Simulation summary

Compound & System & Theory & Remark & Result \\
\hline
Ge(OH)₃(OGe(OH)₃) → Ge(OH)₃(OC(O)(CH₃)) step in water (CH₃COOH consumed, Ge(OH)₄ produced) & purely implicit solvation in pure water, undissociated molecules at 1 M & LC-ωPBE-D3(BJ)/SMD//B3LYP-D4 & checked against only a few measurements & Gibbs energy of reaction at 25 °C 6.2 kJ/mol \\
the aqueous reaction HF + Ga(OH)2(OGaF(OH)(H2O))(H2O) → GaF2(OH)(H2O) + Ga(OH)3(H2O) & undissociated molecules at 1 mol/L in pure water, no explicit solvent & ωB97M-V/SMD//B3LYP-D4 & checked against only a few measurements; the continuum hydrates HF too weakly & Gibbs energy of reaction at 25 °C -0.5 kJ/mol; electronic energy of reaction 15.4 kJ/mol \\
NH₂OH + Si(OH)₂(OSiH₃)₂ → Si(OH)₂(ONH₂)(OSiH₃) + SiH₃(OH) (in water) & purely implicit solvation in pure water, undissociated molecules at 1 M & PBE0-D3(BJ)/SMD//B3LYP-D4 & checked against only a few measurements & Gibbs energy of reaction at 25 °C 21.9 kJ/mol \\
Si(CH₃)₂(NH₂)(NHSiH₃)(aq) + H₃PO₄(aq) → Si(CH₃)₂(NH₂)(OP(O)(OH)₂)(aq) + SiH₃(NH₂)(aq) & purely implicit solvation in pure water, undissociated molecules at 1 M & r²SCAN-D4/SMD//B3LYP-D4 & checked against only a few measurements & Gibbs energy of reaction at 25 °C -80.1 kJ/mol \\
SiF₃(OSiH₃)(aq) + H₂SO₄(aq) → SiF₃(OS(O)₂(OH))(aq) + SiH₃(OH)(aq) & purely implicit solvation in pure water, undissociated molecules at 1 M & PBE0-D3(BJ)/SMD//B3LYP-D4 & checked against only a few measurements & Gibbs energy of reaction at 25 °C 51.5 kJ/mol \\
SiF(OSiH₃)₃ + H₂O → HF + Si(OH)(OSiH₃)₃ (in water) & purely implicit solvation in pure water, undissociated molecules at 1 M & ωB97M-V/C-PCM//B3LYP-D4 & checked against only a few measurements & Gibbs energy of reaction at 25 °C 30.3 kJ/mol \\
H₂O + In(OH)₂(SbH₂)(H₂O) → In(OH)₃(H₂O) + SbH₃ (in water) & purely implicit solvation in pure water, undissociated molecules at 1 M & PBE0-D3(BJ)/SMD//B3LYP-D4 & checked against only a few measurements & Gibbs energy of reaction at 25 °C 65.9 kJ/mol \\
the aqueous reaction NH3 + Sn(OH)2(CH3)(OSn(OH)2(CH3)) → Sn(OH)2(CH3)(NH2) + Sn(OH)3(CH3) & undissociated molecules at 1 mol/L in pure water, no explicit solvent & LC-ωPBE-D3(BJ)/SMD//B3LYP-D4 & checked against only a few measurements & Gibbs energy of reaction at 25 °C 16.4 kJ/mol \\